Computed values

SevenNet-0 (machine-learned potential) predicts that Ba2AlAsO6 (space group Fm-3m) (remark: without LO-TO splitting) has a highest optical phonon frequency at Γ of 647 cm-1. PET-MAD-S 1.6+D3(BJ) (machine-learned potential) predicts that Ca2LiNS (space group P4/mmm) (remark: without LO-TO splitting) has a highest optical phonon frequency at Γ of 678 cm-1. PBEsol gives Ba5In (space group P4/mmm) (+2.4% biaxial strain in the (100) plane) (remark: without LO-TO splitting) a highest optical phonon frequency at Γ of 84 cm-1. HSE06+D3(BJ) predicts that tantalum(IV) selenide (space group R-3m) (ε_[11-20] = -1.5%, uniaxial) (remark: without LO-TO splitting) has a highest optical phonon frequency at Γ of 293 cm-1. r2SCAN predicts that Nb5Ti2 (space group R-3m) (remark: without LO-TO splitting) has a highest optical phonon frequency at Γ of 227 cm-1. PBEsol gives CsOsF6 (space group R-3) (+1.5% uniaxial strain along [1-100]) (remark: without LO-TO splitting) a highest optical phonon frequency at Γ of 662 cm-1. r²SCAN+rVV10 gives AgGaSSe (space group C2/m) (lattice fixed to that of InGaSSe) (remark: without LO-TO splitting) a highest optical phonon frequency at Γ of 301 cm-1. SevenNet-0 (machine-learned potential) gives InLu5 (space group P4/mmm) (lattice fixed to that of Y5In) (remark: without LO-TO splitting) a highest optical phonon frequency at Γ of 90 cm-1. PBEsol gives F6GaTa (space group Fm-3m) (remark: without LO-TO splitting) a highest optical phonon frequency at Γ of 679 cm-1. PBEsol predicts that In2Li2STe3 (space group C2) (remark: without LO-TO splitting) has a highest optical phonon frequency at Γ of 375 cm-1. PET-OMat-S+D3(BJ) (machine-learned potential) gives AlCuHg2S4 (space group I-42m) (remark: without LO-TO splitting) a highest optical phonon frequency at Γ of 419 cm-1. SevenNet-l3i5 (machine-learned potential) predicts that GeSi9Sn2 (space group P3m1) (ε_[0001] = +2.4%, uniaxial) (remark: without LO-TO splitting) has a highest optical phonon frequency at Γ of 433 cm-1. PBEsol gives Hg4SSe2Te (space group Pmm2) (remark: without LO-TO splitting) a highest optical phonon frequency at Γ of 223 cm-1. r2SCAN predicts that cubic tetranickel nitride (biaxial ε∥ = -0.8%, (001) plane) (remark: without LO-TO splitting) has a highest optical phonon frequency at Γ of 621 cm-1. r2SCAN predicts that cadmium carbodiimide (space group I-42d) (lattice fixed to that of ZnCN2) (remark: without LO-TO splitting) has a highest optical phonon frequency at Γ of 2108 cm-1. r2SCAN gives Ga2Al3P3As2 (space group R3m) (remark: without LO-TO splitting) a highest optical phonon frequency at Γ of 455 cm-1. r2SCAN gives S5TeZn6 (space group Cm) (remark: without LO-TO splitting) a highest optical phonon frequency at Γ of 337 cm-1. PBEsol predicts that L10 PtV (ε_[001] = -1%, uniaxial) (remark: without LO-TO splitting) has a highest optical phonon frequency at Γ of 238 cm-1. MEAM (force field) gives TiPd2 (space group I4/mmm) (remark: without LO-TO splitting) a highest optical phonon frequency at Γ of 273 cm-1. PBEsol+U+D3(BJ)-ATM predicts that lithium tetrabromozincate (space group P-42m) (remark: without LO-TO splitting) has a highest optical phonon frequency at Γ of 363 cm-1. r2SCAN gives Li6LuP4Y (space group C2/m) (remark: without LO-TO splitting) a highest optical phonon frequency at Γ of 498 cm-1. r2SCAN gives LiTlZrF6 (space group P312) (-3% biaxial strain in the (0001) plane) (remark: without LO-TO splitting) a highest optical phonon frequency at Γ of 581 cm-1. LDA gives MoV (space group Pm-3m) (remark: without LO-TO splitting) a highest optical phonon frequency at Γ of 305 cm-1. LDA predicts that AsGaIn4P4 (space group I-4m2) (remark: without LO-TO splitting) has a highest optical phonon frequency at Γ of 343 cm-1. PET-MAD-S 1.6 (machine-learned potential) gives Zr6WPt (space group I4/mmm) (-1.6% uniaxial strain along [110]) (remark: without LO-TO splitting) a highest optical phonon frequency at Γ of 196 cm-1. r2SCAN predicts that Br5ClCs2Pb (space group I4mm) (remark: without LO-TO splitting) has a highest optical phonon frequency at Γ of 234 cm-1. MACE-MPA-0 (machine-learned potential) gives Al2InSb3 (space group I-4m2) (remark: without LO-TO splitting) a highest optical phonon frequency at Γ of 289 cm-1. r²SCAN+D3(BJ) predicts that chlorine azide (space group Cmc21) (at a pressure of 4 GPa) (remark: without LO-TO splitting) has a highest optical phonon frequency at Γ of 2198 cm-1. Experiment gives unstrained BeO (bromellite, P63mc) a highest zone-centre phonon of 1097 cm⁻¹ (Raman). r2SCAN gives wurtzite beryllium monoxide (space group P63mc) (+2% [1-100] uniaxial strain, lateral dimensions fixed) (remark: without LO-TO splitting) a highest optical phonon frequency at Γ of 883 cm-1. PET-MAD-S 1.6+D3(BJ) (machine-learned potential) predicts that BrH2La (space group R-3m) (at a pressure of 6 GPa) (remark: without LO-TO splitting) has a highest optical phonon frequency at Γ of 1205 cm-1. PET-OMat-S (machine-learned potential) gives In4AlN5 (space group R3m) (-1.5% uniaxial strain along [1-100]) (remark: without LO-TO splitting) a highest optical phonon frequency at Γ of 720 cm-1. r2SCAN predicts that Cu3Ge (space group Pm-3m) (remark: without LO-TO splitting) has a highest optical phonon frequency at Γ of 221 cm-1.